Computed values

crystal; symmetry; case; theory; result
Au3AgIn3Sb2; C222; -; PET-OMAD-S (machine-learned potential); "maximum zone-centre vibrational frequency of the computational cell 160.8 cm-1; ΔE relative to the I-4m2 configuration -2.010 meV atom⁻¹"
Mn5Co; P-62m; -; MEAM (force field); minimum optical phonon frequency ω_min at the Γ point (imaginary modes negative) 118.2 cm-1
Ti2Cr2C3; C2/m; -; PBEsol; mean atomic volume 10.2 Å³ per atom
B2 NiMn; Pm-3m; -2% uniaxial strain along [001]; r2SCAN; "mean density of states in a window of roughly ±0.2 eV centred on E_F 0.527 states/eV per atom; mean Fermi speed 4.193 10⁵ m/s; DOS spin polarization near E_F -39.15 %; largest single-site spin moment (m_max) 3.863 μ_B; uniaxial stress σ (positive in tension) -2.488 GPa"